DFT results

crystal; case; theory; remark; activation barrier from the adsorbed state [eV]; saddle-point energy relative to the isolated reactants [eV]
clean TiN(100); "reaction C2H5S* + H2 → EtSH + H* at a full inhibitor layer of ethanethiol (bound by EtSH → C2H5S* + ½ H2; 5.0 per nm²), 1.78 nm² cell"; RPBE//r2SCAN+rVV10; "r2SCAN+rVV10 missed its lab check on layers' densities and losses; from a constrained structure, not a true saddle"; 0.70; 1.10
amorphous HfO₂ with 6.7 OH/nm²; reaction CoCp(CO)2 → Co(CO)2* + C5H5* (CoCp(CO)2 = dicarbonyl(cyclopentadienyl)cobalt), 1.19 nm² cell; rev-vdW-DF2//r2SCAN+rVV10; "r2SCAN+rVV10 missed its lab check on barriers; a lower path may exist; one patch of a glass that a learned potential made; the saddle may be that of another motion"; 2.30; 1.51